Relaxed structures from a DFT study of Si on In's site at the P core of the perfect 60° dislocation in InP (F-43m)

They can include metastable forms and reference structures, such as a clean host or a free molecule. Learned potentials proposed many of the starting structures, and made any amorphous part.

The defect in the dipole's cell (In287P288Si, charge +1), relaxed in r2SCAN:
576
Lattice="19.6787 -20.5315 -0.9592 23.5939 20.5315 0.4259 0 0 16.707" pbc="T T T"
P 16.628 -3.843 -0.099
P 23.928 -3.847 -0.059
In 19.025 -2.964 -0.096
In 26.342 -2.987 -0.056
P 21.716 -7.257 0.135
P 29.091 -7.193 0.133
In 24.122 -6.407 0.093
P 31.575 -3.572 0.091
P 21.508 -17.529 0.219
In 23.964 -16.653 0.211
P 24.132 -14.087 0.227
In 26.579 -13.255 0.225
P 26.641 -10.669 0.19
In 21.779 -9.818 0.206
In 29.079 -9.808 0.205
In 16.892 -6.42 0.185
In 31.519 -6.229 0.187
P 11.45 -0.643 0.224
In 16.803 -16.686 0.277
P 16.948 -14.131 0.346
In 19.341 -13.244 0.272
P 19.38 -10.686 0.276
In 14.626 -9.863 0.406
P 14.552 -7.328 0.422
In 12.123 -3.082 0.438
In 34.206 -2.896 0.41
P 12.244 -10.71 0.546
P 42.139 -0.467 0.593
In 37.47 0.433 0.621
In 9.837 -6.62 0.652
P 34.997 -0.416 0.698
P 7.422 -7.327 0.772
P 9.861 -4.131 0.793
P 37.998 2.954 0.776
In 5.371 -2.931 0.94
In 33.446 4.068 0.945
In 35.856 7.303 0.897
P 33.439 6.575 1.008
P 6.045 -0.442 1.149
In 1.315 0.469 1.12
P 31.088 3.187 1.072
In 31.02 10.687 1.112
In 8.57 0.383 1.175
P 9.213 2.893 1.184
In 11.807 3.564 1.214
P 11.777 6.222 1.223
In 28.659 7.356 1.177
P 14.209 9.811 1.246
P 28.623 9.88 1.21
P 26.31 6.424 1.302
In 14.187 7.192 1.301
P 21.488 9.811 1.34
In 16.645 10.662 1.318
In 23.886 10.692 1.308
P 16.729 13.248 1.325
P 23.958 13.249 1.349
In 26.352 14.154 1.303
P 16.858 2.953 1.423
In 26.443 3.879 1.353
P 19.115 6.386 1.374
In 21.519 7.25 1.366
In 19.176 14.087 1.368
P 19.408 16.65 1.439
P 26.559 16.704 1.401
In 21.867 17.542 1.446
P 14.94 -0.547 1.474
P 24.102 2.958 1.46
In 19.266 3.823 1.46
In 17.281 0.414 1.647
P 22.173 -0.462 1.728
P 29.319 -0.42 1.712
In 24.536 0.428 1.711
P 20.238 -3.848 2.023
In 22.636 -2.991 1.99
In 31.42 0.86 2.021
P 27.674 -3.802 2.067
In 15.498 -2.987 2.092
In 30.118 -2.896 2.116
P 25.372 -7.241 2.194
In 20.484 -6.397 2.208
In 27.796 -6.379 2.202
In 20.347 -16.656 2.313
In 22.934 -13.228 2.316
P 22.988 -10.662 2.297
P 30.278 -10.731 2.302
In 25.411 -9.815 2.271
P 18.096 -7.248 2.288
P 32.732 -7.167 2.299
P 17.932 -17.572 2.357
P 20.518 -14.097 2.356
In 15.804 -13.238 2.443
In 18.182 -9.805 2.355
P 15.809 -10.698 2.483
In 13.362 -6.493 2.525
In 35.206 -6.394 2.451
P 13.24 -3.972 2.516
P 35.395 -3.814 2.506
In 37.915 -2.997 2.572
In 11.048 -9.911 2.652
P 11.016 -7.401 2.728
P 38.564 -0.488 2.703
In 41.015 0.429 2.687
In 34.045 0.682 2.828
In 6.296 -6.435 2.879
In 8.816 -3.172 2.916
In 36.946 3.92 2.877
P 6.41 -3.9 3.001
P 34.553 3.165 3.012
P 37.011 6.448 2.969
In 32.256 7.376 3.113
P 2.457 -0.423 3.201
In 4.928 0.468 3.239
In 29.912 4.05 3.173
P 32.218 9.889 3.186
P 9.541 -0.724 3.304
P 5.477 2.998 3.252
In 7.988 3.797 3.269
P 8.102 6.381 3.273
P 29.865 6.559 3.253
In 10.57 7.176 3.297
In 13.006 10.739 3.318
In 27.45 10.731 3.312
In 13.555 0.277 3.405
P 13.139 2.849 3.35
P 27.642 3.01 3.448
P 15.452 6.37 3.412
In 25.116 7.283 3.395
P 17.865 9.81 3.414
P 25.073 9.833 3.39
In 20.287 10.666 3.43
P 27.493 13.269 3.377
In 22.789 14.113 3.446
In 15.558 3.786 3.478
In 22.898 3.844 3.538
P 22.737 6.398 3.457
In 17.876 7.235 3.452
P 20.371 13.232 3.454
P 23.024 16.67 3.526
In 25.446 17.593 3.504
P 20.517 2.97 3.57
P 18.559 -0.452 3.77
P 25.76 -0.47 3.836
In 20.928 0.433 3.777
In 28.078 0.499 3.764
P 23.91 -3.844 4.11
In 19.056 -2.968 4.118
In 26.33 -2.991 4.116
P 16.712 -3.872 4.209
P 21.701 -7.246 4.306
P 29.088 -7.185 4.307
In 24.111 -6.403 4.268
P 31.573 -3.57 4.269
P 21.51 -17.528 4.395
In 23.965 -16.652 4.38
P 24.132 -14.085 4.402
In 26.578 -13.253 4.396
In 19.337 -13.226 4.445
P 19.369 -10.665 4.444
P 26.64 -10.667 4.365
In 21.772 -9.809 4.381
In 29.075 -9.796 4.373
In 16.908 -6.41 4.393
In 31.52 -6.227 4.364
P 11.445 -0.627 4.423
In 16.804 -16.681 4.453
P 16.948 -14.126 4.521
In 14.623 -9.853 4.583
P 14.558 -7.322 4.595
In 12.084 -3.079 4.624
In 34.205 -2.894 4.587
P 12.244 -10.713 4.722
In 9.829 -6.604 4.834
P 42.145 -0.465 4.768
In 37.469 0.435 4.798
P 34.996 -0.415 4.875
P 7.418 -7.324 4.952
P 9.825 -4.112 4.996
P 37.998 2.956 4.952
In 5.388 -2.929 5.113
In 33.445 4.066 5.123
In 35.856 7.301 5.074
P 31.087 3.185 5.249
P 33.439 6.572 5.185
P 6.065 -0.441 5.333
In 1.322 0.469 5.292
In 31.018 10.69 5.291
In 8.597 0.396 5.371
P 9.213 2.911 5.367
In 11.79 3.628 5.41
P 11.771 6.268 5.407
In 28.659 7.357 5.356
P 14.211 9.83 5.424
P 28.622 9.881 5.389
In 26.447 3.879 5.532
P 26.311 6.424 5.481
In 14.188 7.217 5.48
In 21.523 7.253 5.543
P 21.492 9.814 5.517
In 16.65 10.673 5.497
In 23.89 10.695 5.485
P 16.732 13.257 5.503
P 23.963 13.252 5.526
In 19.18 14.092 5.546
In 26.357 14.156 5.48
P 14.956 -0.572 5.579
P 16.857 2.959 5.603
P 24.105 2.96 5.64
In 19.266 3.83 5.638
P 19.117 6.393 5.551
P 19.413 16.655 5.616
P 26.573 16.706 5.578
In 21.874 17.545 5.623
In 17.282 0.416 5.808
P 22.159 -0.46 5.903
P 29.319 -0.421 5.89
In 24.524 0.429 5.888
P 20.27 -3.842 6.235
P 27.664 -3.803 6.244
In 22.657 -2.986 6.185
In 31.42 0.859 6.201
In 15.524 -3.001 6.319
In 30.112 -2.898 6.293
In 25.408 -9.814 6.446
P 25.366 -7.239 6.369
In 20.484 -6.393 6.393
In 27.792 -6.381 6.381
P 17.933 -17.569 6.532
In 20.347 -16.648 6.486
P 20.515 -14.086 6.529
In 22.934 -13.224 6.49
P 22.984 -10.657 6.47
P 30.273 -10.701 6.477
In 18.184 -9.807 6.543
P 18.1 -7.255 6.492
P 32.734 -7.161 6.478
In 15.804 -13.237 6.62
In 35.208 -6.391 6.629
P 15.809 -10.698 6.658
In 13.365 -6.488 6.694
P 13.242 -3.962 6.689
P 35.396 -3.811 6.683
In 37.916 -2.995 6.748
In 11.049 -9.91 6.825
P 11.019 -7.4 6.899
P 38.565 -0.486 6.879
In 41.017 0.431 6.86
In 34.045 0.681 7.006
In 6.299 -6.428 7.059
In 8.815 -3.147 7.124
In 36.947 3.919 7.054
P 37.011 6.447 7.147
P 6.412 -3.889 7.19
P 34.554 3.164 7.189
In 32.256 7.376 7.289
P 2.456 -0.424 7.376
In 4.922 0.468 7.407
P 5.468 2.999 7.427
In 7.971 3.804 7.446
In 29.912 4.049 7.35
P 8.097 6.389 7.449
P 29.866 6.558 7.431
P 32.219 9.889 7.362
P 9.569 -0.689 7.532
In 13.6 0.294 7.489
P 13.126 2.865 7.522
In 10.55 7.222 7.465
In 13.008 10.747 7.499
In 27.45 10.733 7.49
P 27.642 3.009 7.627
In 15.547 3.798 7.647
P 15.451 6.379 7.587
P 22.735 6.395 7.635
In 17.878 7.237 7.63
In 25.114 7.283 7.573
P 17.866 9.812 7.592
P 25.073 9.833 7.568
In 20.288 10.667 7.607
P 20.373 13.232 7.631
P 27.495 13.273 7.557
In 22.791 14.114 7.623
P 20.513 2.968 7.746
In 22.895 3.841 7.716
P 23.03 16.67 7.702
In 25.456 17.59 7.68
In 28.075 0.497 7.94
P 18.53 -0.452 7.953
P 25.757 -0.473 8.009
In 20.908 0.427 7.953
P 23.91 -3.845 8.307
In 19.049 -2.966 8.31
In 26.33 -2.992 8.301
In 24.112 -6.405 8.449
P 31.574 -3.57 8.443
P 26.639 -10.665 8.541
P 21.702 -7.248 8.489
P 29.089 -7.187 8.486
In 31.519 -6.226 8.542
P 16.703 -3.852 8.481
P 21.508 -17.527 8.567
In 16.805 -16.683 8.629
In 23.963 -16.65 8.557
P 24.132 -14.084 8.576
In 26.578 -13.25 8.575
In 19.338 -13.225 8.626
P 19.368 -10.663 8.633
In 21.772 -9.81 8.56
In 29.075 -9.8 8.563
In 16.906 -6.396 8.588
P 11.53 -0.627 8.587
P 16.949 -14.127 8.696
In 14.624 -9.853 8.756
P 14.559 -7.321 8.767
In 12.102 -3.108 8.804
In 34.205 -2.894 8.763
P 12.245 -10.712 8.896
P 42.141 -0.466 8.942
In 9.835 -6.609 9.004
In 37.471 0.434 8.975
P 7.421 -7.324 9.129
P 34.997 -0.415 9.053
P 37.999 2.956 9.129
P 9.834 -4.117 9.181
In 35.857 7.302 9.25
In 5.393 -2.934 9.306
In 33.447 4.067 9.3
P 31.088 3.186 9.426
P 33.44 6.573 9.361
P 6.046 -0.436 9.51
In 1.316 0.47 9.463
P 9.192 2.914 9.542
In 11.743 3.713 9.545
In 28.657 7.355 9.532
In 31.018 10.689 9.466
In 8.553 0.4 9.572
P 11.754 6.32 9.567
P 14.211 9.825 9.605
P 28.621 9.88 9.566
P 14.913 -0.567 9.748
In 26.441 3.876 9.71
P 19.111 6.385 9.73
P 26.308 6.421 9.658
In 14.192 7.212 9.663
In 21.517 7.248 9.721
P 21.488 9.809 9.695
In 16.649 10.669 9.676
In 23.887 10.692 9.663
P 23.961 13.25 9.704
P 16.731 13.253 9.68
In 19.179 14.089 9.723
In 26.355 14.155 9.659
P 16.848 2.961 9.769
P 24.1 2.954 9.819
In 19.263 3.823 9.815
P 19.41 16.652 9.791
P 26.574 16.705 9.761
In 21.87 17.543 9.795
In 17.243 0.426 9.991
P 22.155 -0.47 10.072
P 29.32 -0.421 10.066
In 24.521 0.422 10.061
P 20.231 -3.849 10.443
P 27.675 -3.804 10.42
In 22.631 -2.994 10.376
In 31.421 0.859 10.376
P 25.373 -7.243 10.544
In 30.119 -2.897 10.47
P 22.989 -10.664 10.645
In 25.411 -9.817 10.625
In 20.483 -6.397 10.576
In 27.797 -6.381 10.559
In 15.485 -2.97 10.578
P 17.932 -17.572 10.708
In 20.348 -16.656 10.662
P 20.519 -14.096 10.702
In 22.936 -13.229 10.667
P 30.275 -10.723 10.665
In 18.179 -9.797 10.729
P 18.091 -7.237 10.694
P 32.732 -7.166 10.654
In 15.806 -13.242 10.795
P 15.809 -10.702 10.831
In 35.205 -6.394 10.806
In 13.368 -6.509 10.87
P 13.234 -3.985 10.876
P 35.395 -3.814 10.859
In 37.915 -2.997 10.924
In 11.049 -9.914 11
In 41.016 0.429 11.037
P 11.019 -7.404 11.074
P 38.564 -0.488 11.056
In 13.026 0.349 11.117
In 6.292 -6.445 11.238
In 34.046 0.681 11.183
In 36.947 3.919 11.231
In 8.822 -3.204 11.329
P 37.012 6.447 11.323
P 6.413 -3.91 11.379
P 34.554 3.164 11.366
In 29.913 4.05 11.526
In 32.256 7.376 11.465
P 32.219 9.889 11.538
P 2.443 -0.424 11.55
In 4.905 0.475 11.588
P 13.049 2.884 11.621
P 5.465 3.002 11.605
In 7.97 3.811 11.628
P 8.095 6.391 11.631
P 29.866 6.559 11.607
P 9.492 -0.745 11.697
In 10.559 7.19 11.678
P 25.068 9.826 11.745
In 13.005 10.74 11.679
In 27.446 10.725 11.668
P 27.488 13.264 11.735
P 27.643 3.01 11.803
In 15.521 3.723 11.824
P 15.432 6.323 11.768
P 22.728 6.385 11.811
In 17.855 7.206 11.811
In 25.107 7.275 11.751
P 17.856 9.787 11.769
In 20.277 10.652 11.785
P 20.366 13.22 11.808
In 22.783 14.107 11.799
P 20.502 2.947 11.923
In 22.884 3.83 11.895
P 23.018 16.665 11.877
In 25.439 17.589 11.853
P 18.529 -0.473 12.11
In 20.908 0.409 12.123
In 28.076 0.498 12.115
P 25.758 -0.473 12.183
P 23.929 -3.85 12.471
In 19.001 -2.972 12.527
In 26.342 -2.99 12.472
In 24.121 -6.41 12.623
P 31.575 -3.571 12.621
P 21.508 -17.529 12.746
In 23.962 -16.652 12.739
P 26.64 -10.667 12.72
In 21.779 -9.82 12.735
In 29.077 -9.804 12.741
P 21.715 -7.259 12.66
P 29.09 -7.19 12.664
In 31.52 -6.228 12.72
In 16.804 -16.685 12.806
P 24.131 -14.086 12.756
In 26.576 -13.253 12.758
In 19.341 -13.241 12.797
P 19.378 -10.683 12.797
In 16.895 -6.413 12.804
P 16.596 -3.843 12.826
P 11.425 -0.591 12.765
P 16.948 -14.13 12.874
In 14.625 -9.876 12.933
P 14.556 -7.346 12.941
In 34.206 -2.895 12.94
In 12.168 -3.028 12.976
P 12.243 -10.715 13.073
P 42.138 -0.468 13.12
In 9.849 -6.601 13.183
P 34.998 -0.416 13.229
In 37.471 0.433 13.152
P 7.434 -7.317 13.307
P 37.998 2.955 13.306
P 9.92 -4.109 13.384
In 35.855 7.299 13.427
In 5.363 -2.938 13.473
In 33.446 4.066 13.476
P 33.438 6.573 13.537
In 1.313 0.469 13.643
P 31.087 3.186 13.602
In 31.026 10.695 13.644
P 6.012 -0.442 13.688
In 8.515 0.392 13.733
P 9.179 2.893 13.721
In 28.661 7.358 13.709
P 28.628 9.884 13.743
In 11.762 3.56 13.767
P 11.766 6.22 13.765
P 26.312 6.424 13.834
In 14.178 7.187 13.837
P 14.205 9.806 13.778
In 23.875 10.68 13.839
In 26.345 14.148 13.834
P 16.8 2.83 13.949
In 26.445 3.879 13.885
P 19.089 6.335 13.903
In 21.495 7.221 13.895
P 21.477 9.788 13.871
In 16.642 10.659 13.85
P 16.727 13.245 13.856
P 23.952 13.239 13.88
In 19.174 14.085 13.898
P 26.551 16.699 13.932
P 24.104 2.957 13.993
In 19.209 3.758 13.987
P 19.407 16.649 13.968
In 21.866 17.542 13.973
P 15.028 -0.972 14.097
P 22.16 -0.467 14.248
P 29.32 -0.421 14.241
In 17.247 0.266 14.197
In 24.526 0.426 14.235
In 22.668 -2.988 14.534
P 20.286 -3.861 14.582
P 27.675 -3.804 14.598
In 30.119 -2.897 14.647
In 31.42 0.859 14.551
P 25.375 -7.244 14.723
In 20.502 -6.41 14.746
In 27.798 -6.381 14.736
Si 15.5 -3.084 14.726
In 20.348 -16.658 14.842
In 22.935 -13.231 14.847
P 22.99 -10.666 14.825
P 30.277 -10.736 14.837
In 25.412 -9.818 14.803
P 18.127 -7.294 14.847
P 32.731 -7.171 14.83
P 17.932 -17.573 14.886
P 20.518 -14.098 14.882
In 18.193 -9.844 14.897
In 15.804 -13.247 14.974
P 15.809 -10.707 15.013
In 13.402 -6.492 15.041
In 35.204 -6.396 14.981
P 13.432 -3.931 15.009
P 35.394 -3.816 15.036
In 37.914 -2.998 15.102
In 11.065 -9.895 15.178
P 38.564 -0.489 15.233
In 41.016 0.428 15.216
P 11.046 -7.378 15.253
In 6.292 -6.441 15.41
In 34.045 0.681 15.359
In 36.946 3.917 15.408
P 6.393 -3.906 15.539
In 8.792 -3.177 15.463
P 34.553 3.163 15.543
P 37.009 6.445 15.501
In 32.263 7.386 15.642
P 2.438 -0.424 15.732
In 29.916 4.055 15.703
P 32.233 9.901 15.716
P 9.537 -0.737 15.826
In 4.898 0.473 15.775
P 13.15 2.744 15.847
P 5.465 2.999 15.786
In 7.973 3.801 15.812
P 8.098 6.383 15.808
P 29.872 6.565 15.783
In 10.568 7.172 15.841
In 27.446 10.727 15.842
In 13.623 0.138 15.922
P 15.445 6.335 15.937
In 25.11 7.279 15.924
P 17.859 9.791 15.942
P 25.069 9.829 15.92
In 13.004 10.734 15.851
P 27.488 13.266 15.908
P 27.645 3.013 15.979
In 15.541 3.744 15.999
P 22.73 6.392 15.986
In 17.866 7.213 15.98
In 20.279 10.655 15.959
P 20.365 13.222 15.983
In 22.782 14.108 15.976
In 25.436 17.589 16.033
P 20.507 2.959 16.095
In 22.887 3.84 16.065
P 23.016 16.665 16.055
P 18.578 -0.453 16.325
In 20.944 0.428 16.314
In 28.078 0.501 16.291
P 25.76 -0.47 16.36
